Crystal & Symmetry & System & Method & Remark & Result \\
\hline
BaSi$_2$B$_2$O$_8$ & No. 165 & temperature: 300 & DFT-r2SCAN & - & lattice thermal conductivity in its best direction at 300 K by the Boltzmann equation in r2SCAN 6.51 W/(m K); mean lattice thermal conductivity with one isotope of each element at 300 K by the Boltzmann equation in r2SCAN 4.81 W/(m K); share of the heat-carrying phonons' scattering that is by four-phonon collisions at 300 K by the Boltzmann equation in r2SCAN 14 %; free path beyond which half of the heat is carried at 300 K by the Boltzmann equation in r2SCAN 4.6 nm \\
Y$_4$SnGe$_3$O$_{14}$ & No. 166 & - & DFT-r2SCAN & - & electron effective mass 0.36 m_e \\
KBiZr2O6 & R3 & - & DFT-r2SCAN & - & formation energy -2.83 eV/atom \\
Tl$_2$MoO$_4$ & No. 2 & - & r2SCAN+rVV10 & - & density 7.40 g/cm³; energy above competing phases 10 meV/atom; cohesive energy 4.83 eV/atom \\
Na3BN2 & P42/mnm & - & DFT-r2SCAN & without LO-TO splitting & highest zone-center phonon 1656 cm-1 \\
BaRhP & P213 & - & DFT-r2SCAN & - & spin polarisation of the current, negative for the minority spin 0.0 %; lowest plasma frequency of any direction 2.29 eV; highest plasma frequency of any direction 2.29 eV; resistivity times mean free path 39.9 10⁻¹⁶ Ω m²; resistivity times mean free path, along the best axis 39.9 10⁻¹⁶ Ω m²; resistivity times mean free path, along the worst axis 39.9 10⁻¹⁶ Ω m² \\
CsBaAs & No. 194 & - & r2SCAN+rVV10 & - & calculated least direct gap 1.08 eV \\
BaTeI & No. 14 & - & DFT-HSE06 & - & calculated least direct gap 1.71 eV \\
Na$_3$LaOBr$_4$ & No. 129 & temperature: 300 & DFT-r2SCAN & - & lattice thermal conductivity in its best direction at 300 K by the Boltzmann equation in r2SCAN 2.56 W/(m K); mean lattice thermal conductivity with one isotope of each element at 300 K by the Boltzmann equation in r2SCAN 1.95 W/(m K); share of the heat-carrying phonons' scattering that is by four-phonon collisions at 300 K by the Boltzmann equation in r2SCAN 16 %; free path beyond which half of the heat is carried at 300 K by the Boltzmann equation in r2SCAN 9.4 nm \\
Sc2AlO3(BO3) & C2/m & - & DFT-r2SCAN & - & magnetic moment 0.00 μB/atom \\
SrMgAsH & No. 156 & - & DFT-r2SCAN & - & largest coupling k² of a plate's longitudinal thickness vibration 37.2 %; largest longitudinal piezoelectric strain coefficient d 70.8 pC/N; largest longitudinal piezoelectric stress coefficient 1.81 C/m²; largest transverse coefficient e31,f of a clamped film 1.47 C/m²; largest longitudinal piezoelectric voltage coefficient g 238.8 mV m/N; largest harvesting figure e31,f²/ε 12.5 GPa \\
NaZrHO2 & P4mm & - & r2SCAN+rVV10 & - & volume 13.4 Å³/atom \\